| Formula | System | Method | Result |
|---|---|---|---|
| intermediate 2 of the F⁻-induced Si-Si bond cleavage of SiF₃-Si(OH)₃, a cluster model of silicon, in water | 3 further explicit waters, etchant at 1 mol/L, associative path; at this point: adduct | B3LYP-D4/C-PCM | silicon–silicon separation along the bond to the leaving group 2.409 angstrom; d(Si–O) of the new bond 1.784 angstrom; angle between the newly bound group and the leaving group at the reaction center 91 degrees |
| second transition state in the aqueous oxidation of the Si-Si bond of SiH(OH)-Si on an edge of a ten-atom cage cut from silicon and capped with H, as on a (100) face (a cluster model of silicon) by H2O2 with HF | 3 further explicit waters, etchant at 1 mol/L, its parts already together, multistep oxidation; at this point: Si-O forms, Si-Si breaks, O-O breaks and 3 H transfers | B3LYP-D4/C-PCM | silicon–silicon separation along the bond to the leaving group 2.483 angstrom; magnitude of the unstable-mode frequency 350 cm-1 |
| INT1 on the aqueous pathway for F⁻ scission of the Si–Si bond of the silicon model cluster SiF₃–SiH₂SiH₃ | 3 further explicit waters, etchant at 1 mol/L, associative path; at this point: adduct | B3LYP-D4/C-PCM | silicon–silicon separation along the bond to the leaving group 2.344 angstrom |
| first intermediate in the aqueous cleavage of the Si-Si bond of SiH(SiH3)(OH)-SiH3 (a cluster model of silicon) by HF with H3O⁺ | 3 further explicit waters, etchant at 1 mol/L, its parts already together, associative path; at this point: adduct | B3LYP-D4/C-PCM | silicon–silicon separation along the bond to the leaving group 2.349 angstrom; d(Si–F) of the new bond 1.896 angstrom; angle between the newly bound group and the leaving group at the reaction center 91 degrees |
| intermediate in the aqueous oxidation of the Si-Si bond of SiH(SiH3)F-SiH3 (a cluster model of silicon) by peracetic acid with HF | 3 further explicit waters, etchant at 1 mol/L, its parts already together, multistep oxidation; at this point: adduct | B3LYP-D4/C-PCM | silicon–silicon separation along the bond to the leaving group 2.358 angstrom; d(Si–O) of the new bond 2.009 angstrom; angle between the newly bound group and the leaving group at the reaction center 91 degrees |
| INT1 for the aqueous OH⁻ cleavage of Si-Si in Si(SiH₃)₂(OH)-SiH₃ (cluster model of silicon) | 6 further explicit waters, etchant at 1 mol/L, associative path; at this point: adduct | B3LYP-D4/C-PCM | silicon–silicon separation along the bond to the leaving group 2.358 angstrom |
| first transition state in the aqueous oxidation of the Si-Si bond of Si(OH)-Si at a corner of a ten-atom cage cut from silicon and capped with H, as on a (111) face (a cluster model of silicon) by H2O2 with HF | 3 further explicit waters, etchant at 1 mol/L, its parts already together, multistep oxidation; at this point: Si-O forms and 3 H transfers | B3LYP-D4/C-PCM | silicon–silicon separation along the bond to the leaving group 2.346 angstrom; magnitude of the unstable-mode frequency 296 cm-1; forming Si–O bond distance 2.032 angstrom; angle of the bond being formed to the leaving-group bond 89 degrees |
| earliest first-order saddle point in the aqueous HF₂⁻ cleavage of the Si-Si linkage of SiH₂(SiH₃)-SiH₃, a cluster representing silicon | 6 further explicit waters, etchant at 1 mol/L, associative path; at this point: Si-F forms | B3LYP-D4/C-PCM | silicon–silicon separation along the bond to the leaving group 2.343 angstrom; magnitude of the unstable-mode frequency 95 cm-1; forming Si–F bond distance 2.133 angstrom; angle of the bond being formed to the leaving-group bond 79 degrees |
| TS-2 of aqueous OH⁻ attack cleaving the Si–Si bond in Si(SiH₃)(OH)₂-SiH₃, a silicon cluster model | no further explicit waters, etchant at 1 mol/L, associative path; at this point: Si-Si breaks | B3LYP-D4/C-PCM | silicon–silicon separation along the bond to the leaving group 2.987 angstrom; magnitude of the unstable-mode frequency 112 cm-1 |